DFT results

According to LAK on r²SCAN geometries, a Ga atom (bonded to 4 O; 3.43 Å from the defect) (the higher in coupling of 2 such) at an O vacancy with one H 2.4 Å away (charge -1; as H on metal; the missing O was bonded to 4 Ga; the metals nearest to the vacant site are Ga at 1.2 Å, Ga at 1.5 Å, Ga at 3.2 Å, Ga at 3.4 Å and Ga at 3.4 Å) in Ga<sub>2</sub>O<sub>3</sub> in the amorphous state (remark: such values missed their lab check; a learned potential made the glass; metals trap two of the electrons) has a ⁷¹Ga quadrupole coupling C_Q (eQV_zz/h) of 9.7 MHz. According to LAK on r²SCAN geometries, a Ga atom (bonded to 4 O; 3.99 Å from the defect) at an O vacancy (charge +2; the missing O was bonded to 3 Ga; nearest metals Ga at 1.9 Å, Ga at 2.2 Å, Ga at 2.3 Å, Ga at 3.0 Å and Ga at 3.5 Å) in amorphous gallium-zinc oxide (5:1 Ga:Zn) (remark: such values missed their lab check; a learned potential made the glass) has a ⁷¹Ga quadrupole coupling C_Q (eQV_zz/h) of -15.6 MHz. At the HSE06 on r²SCAN geometries level, a Ga atom (bonded to 4 O; 3.66 Å from the defect) at an O vacancy holding one H (charge -1; as H on metal; the missing O was bonded to 2 Ga and 1 Zn; nearest metals Ga at 1.2 Å, Ga at 1.8 Å, Zn at 2.1 Å, Ga at 3.4 Å and Ga at 3.7 Å) in amorphous gallium-zinc oxide (1:1 Ga:Zn) (remark: such values missed their lab check; a learned potential made the glass; metals trap two of the electrons) shows a ⁷¹Ga quadrupole coupling C_Q (eQV_zz/h) of -21.2 MHz. At the r²SCAN level, a Ga atom (bonded to 3 O and 1 H; to 4 O without the defect; 1.44 Å from the defect) at an O vacancy with one H 2.4 Å away (charge -1; as H on metal; the missing O was bonded to 3 In and 1 Ga; the metals nearest to the vacant site are Ga at 1.4 Å, In at 1.9 Å, In at 2.1 Å, In at 2.5 Å and Ga at 3.4 Å) in InGaZnO<sub>4</sub> in the amorphous state (remark: such values missed their lab check; a learned potential made the glass; it may ionize in a larger cell; metals trap two of the electrons, and in HSE06 such forms are almost never as stable as charge +1) shows a ⁷¹Ga quadrupole coupling C_Q (eQV_zz/h) of 8.4 MHz and an electric-field-gradient (EFG) asymmetry η of 0.85. At the HSE06 on r²SCAN geometries level, a Ga atom (bonded to 4 O; 2.33 Å from the defect) at interstitial H (charge +1; as a hydroxyl; nearest metals Ga at 2.3 Å, Ga at 2.5 Å, Ga at 2.6 Å, Ga at 2.7 Å and Ga at 2.9 Å) in amorphous indium-gallium oxide (1:5 In:Ga) (remark: such values missed their lab check; a learned potential made the glass) shows a ⁷¹Ga quadrupole coupling C_Q (eQV_zz/h) of 21.0 MHz. At the r²SCAN level, a Ga atom (neighbours O at 1.81, 1.95 and 1.96 Å; H at 1.54 Å; nearest metal Ga at 3.11 Å; 1.54 Å from the defect) at an O vacancy holding one H (charge -1; as H on metal; the missing O was bonded to 3 Ga; nearest metals Ga at 1.9 Å, Ga at 2.2 Å, Ga at 2.5 Å, Ga at 2.5 Å and Ga at 2.9 Å) in amorphous indium-gallium oxide (1:2 In:Ga) (remark: such values missed their lab check; a learned potential made the glass; metals trap two of the electrons, and in HSE06 such forms are almost never as stable as charge +1; includes a lasting rearrangement of the glass) shows a ⁷¹Ga quadrupole coupling C_Q (eQV_zz/h) of -38.8 MHz and an electric-field-gradient (EFG) asymmetry η of 0.40. At the LAK on r²SCAN geometries level, a Ga atom (with a share of the trapped electrons; neighbours O at 1.87, 1.92 and 1.93 Å; nearest metal Ga at 2.52 Å; 1.55 Å from the defect) at an O vacancy (charge 0; the missing O was bonded to 2 Ga and 1 Zn; nearest metals Ga at 1.5 Å, Ga at 1.6 Å, Zn at 2.4 Å, Zn at 3.1 Å and Ga at 3.2 Å) in amorphous gallium-zinc oxide (2:1 Ga:Zn) (remark: such values missed their lab check; a learned potential made the glass) shows a ⁷¹Ga quadrupole coupling C_Q (eQV_zz/h) of -19.1 MHz and an electric-field-gradient (EFG) asymmetry η of 0.72. According to LAK on r²SCAN geometries, a Ga atom (bonded to 5 O; 2.83 Å from the defect) at interstitial H (charge +1; as a hydroxyl; nearest metals Ga at 2.4 Å, In at 2.5 Å, Ga at 2.5 Å, Ga at 2.8 Å and Ga at 3.0 Å) in In-Ga-Zn oxide (amorphous, 2:3:1 metal atomic ratio) (remark: such values missed their lab check; a learned potential made the glass; includes a lasting rearrangement of the glass) has a ⁷¹Ga quadrupole coupling C_Q (eQV_zz/h) of -6.7 MHz. At the LAK on r²SCAN geometries level, a Ga atom (neighbours O at 1.84, 1.88, 1.93, 1.94 and 2.17 Å; nearest metal Zn at 2.90 Å; 2.62 Å from the defect) at interstitial H (charge +1; as a hydroxyl; nearest metals Zn at 2.5 Å, Ga at 2.5 Å, Ga at 2.6 Å, Zn at 2.6 Å and Ga at 2.7 Å) in In-Ga-Zn oxide (amorphous, 1:4:1 metal atomic ratio) (remark: such values missed their lab check; a learned potential made the glass; the sign means little, as η is near 1) shows a ⁷¹Ga quadrupole coupling C_Q (eQV_zz/h) of -14.4 MHz and an electric-field-gradient (EFG) asymmetry η of 1.